First-principles data

CsI2Cl [R-3m] by TM -> energy of mixing from CsCl3 and CsI3 in the R-3m structure 124.5 meV/atom